First-principles data

We ran r2SCAN+rVV10 on the reaction Si-N + HCl → Si-Cl + H-N of one molecule with one Si-N bond in hydrogenated amorphous silicon carbonitride (SiCN:H) with 39% H (modelled as Si36N22C28H54) (at one 1.77 Å bond picked as typical, with the attacked Si bonded to 1 N and 3 C, and the leaving N to 3 Si at angles of 113° and 119° to the bond, with the molecule beside it, before it reacts) (remark: the glass is a bond-switching model) and found that its Bader charge of the attacked Si is 2.87 e, its Bader charge of the leaving N is -2.33 e, its Bader charge of the molecule's Cl is -0.33 e and its Bader charge of the transferred H is 0.32 e.
When the reaction Si-CH3 + HF → Si-F + CH4 of one molecule with one Si-CH3 bond in low-k organosilicate glass (SiCOH) with a 2:3 CH3:Si ratio (Si₂₇C₁₈O₄₅H₅₄ supercell) (final state, single site selected for low E_TS, initially d(Si–C) = 1.83 Å, attacked Si bonded to 3 O + 1 C, leaving C to 3 H + 1 Si at θ = 110°, 111°, 113° from this bond) is calculated with r2SCAN+rVV10 (remark: the glass is a bond-switching model), the Bader charge of the attacked Si is 3.27 e and the Bader charge of the molecule's F is -0.85 e.